First-principles data

At the r2SCAN level, interstitial phosphorus (P_i) in zinc-blende Si0.5Ge0.5 (ordered alloy, lowest-energy configuration along the migration path) (remark: a rival form or path lies close; not checked against measurements) shows a lowest principal value of the elastic dipole (positive if it expands the crystal) (charge -1, Fermi level at the valence band top) of 3.7 eV, a middle principal value of the elastic dipole (positive if it expands the crystal) (charge -1, Fermi level at the valence band top) of 6.4 eV and a highest principal value of the elastic dipole (positive if it expands the crystal) (charge -1, Fermi level at the valence band top) of 20.3 eV.
According to LC-ωPBE-D3(BJ)/SMD//B3LYP-D4, the aqueous oxidation of the Si-Si bond of Si(OH)3-SiH2BH3⁻ (a cluster model of boron-doped silicon) by H2O2 (with 3 extra explicit solvent waters and 1 molar etchant, an alternative (concerted oxidation) to the lowest-lying pathway found) (remark: this method missed its lab check) has a Gibbs energy barrier at 25 °C (largest rise from the reactants or any minimum reached first) of 153.1 kJ/mol.
At the ωB97M-V//ωB97X-D3(BJ) level, gaseous RhH(PF3)3 (name: hydridotris(trifluorophosphine)rhodium) (remark: not checked against measurements) shows a vertical ionization energy of 8.84 eV, an adiabatic ionization energy of 8.31 eV, a vertical electron affinity of 0.98 eV, an adiabatic electron affinity of 1.94 eV and an anion vertical detachment energy of 3.04 eV.
According to LAK on r2SCAN geometries, an O atom (bonded to 2 In, 1 Ga and 1 Zn; 2.92 Å from the defect) at an O vacancy holding two H (charge 0; as two H on metals; the missing O was bonded to 2 Ga and 1 Zn; nearest metals Ga at 1.9 Å, Zn at 2.1 Å, Ga at 2.2 Å, In at 3.4 Å and Ga at 3.7 Å) in amorphous InGaZnO4 with a low mass density of 5.24 g cm⁻³ (remark: such values missed their lab check; a learned potential made the glass) has a quadrupole coupling C_Q of ¹⁷O of 2.33 MHz.